First-principles data

We ran ωB97X-D3(BJ) on gaseous ReH (name: rhenium monohydride) and found that its Re–H interatomic distance is 1.638 Å.